1. kotulskite (PdTe) (space group P63/mmc), Li substituting for Pd, 1 in 16: optB88-vdW density of states within about 0.4 eV of the Fermi level 0.525 states/eV per atom
2. Y8AsP3Te4 (space group R-3m), point defect Lu_Y (next to 1 As, 2 P and 3 Te), 1-in-16 replacement: PBEsol density of states within about 0.4 eV of the Fermi level 0.347 states/eV per atom
3. PdNb2Se6 (palladium niobium selenide) (space group C2/m), neutral point defect Pd_Se (site 1 of 3), 45-atom simulation cell: LDA density of states within about 0.4 eV of the Fermi level 0.261 states/eV per atom
4. YNi4Ga6 (space group P-6m2), neutral Ga vacancy (12-fold site), 33-atom cell: BEEF-vdW density of states within about 0.4 eV of the Fermi level 0.449 states/eV per atom
5. SrAu11Cu (space group P-1), neutral Au vacancy (next to 12 Au, 1 Cu and 1 Sr), 26-atom cell: PBEsol (remark: doubtful) density of states within about 0.4 eV of the Fermi level 0.258 states/eV per atom
6. MoAs2 (space group P21): PBEsol density of states within about 0.4 eV of the Fermi level 0.261 states/eV per atom
7. SrLaRu2Si2 (strontium lanthanum ruthenium silicide) (space group P4mm): r2SCAN density of states within about 0.4 eV of the Fermi level 0.585 states/eV per atom
8. In2SnBi2 (space group C2/m): BEEF-vdW (remark: doubtful) density of states within about 0.4 eV of the Fermi level 0.403 states/eV per atom
9. L10 VIr, point defect Pt_V, 1-in-16 replacement: r2SCAN+D3(BJ)-ATM density of states within about 0.4 eV of the Fermi level 0.913 states/eV per atom, spin polarisation near the Fermi level 0.40 %, net spin moment of the cell 2.967 μB, largest spin moment on one atom 1.086 μB
10. IrCo2Al3 (space group P4/mmm), neutral Ir-on-Al antisite (next to 6 Al and 8 Co), 24-atom cell: HSE12 density of states within about 0.4 eV of the Fermi level 0.230 states/eV per atom, spin polarisation near the Fermi level -15.48 %, net spin moment of the cell 10.26 μB, largest spin moment on one atom 1.471 μB
11. VIr3 intermetallic (space group Pm-3m), point defect Ru_Ir, 1-in-24 replacement: HSE12s density of states within about 0.4 eV of the Fermi level 0.349 states/eV per atom
12. Ta2NbW3C6 (space group Cm), Mo substituting for W (site 2 of 3), 1 in 6: PBEsol density of states within about 0.4 eV of the Fermi level 0.510 states/eV per atom
13. V7Rh intermetallic (space group Im-3m), point defect Au_Rh, 1-in-4 replacement: HSE06 density of states within about 0.4 eV of the Fermi level 0.864 states/eV per atom
14. TiCoSi (titanium cobalt silicide) (space group P-62m), point defect Ni_Co, 1-in-9 replacement: HSE12 density of states within about 0.4 eV of the Fermi level 0.260 states/eV per atom
15. face-centered cubic Ag, point defect Zr_Ag, 1-in-27 replacement: r2SCAN+rVV10 (remark: doubtful) density of states within about 0.4 eV of the Fermi level 0.378 states/eV per atom
16. β-LiSn (space group I41/amd), neutral Sn vacancy (site 1 of 2), 24-atom cell: HSE06 density of states within about 0.4 eV of the Fermi level 0.277 states/eV per atom